First-principles data

Calculations on subsurface interstitial Cl under the Al-terminated RuAl(100) surface (1.4 Cl atoms/nm², most stable site up to 2.15 Å deep) with rev-vdW-DF2 (remark: a host atom moved far off its site) yield a wavenumber ν̃ of the lowest of three localised chlorine vibrations in a static lattice of 197 1/cm, a middle of the three vibrational frequencies of Cl (host atoms fixed) of 211 1/cm and a highest of the three Cl normal-mode frequencies in a rigid host of 371 1/cm.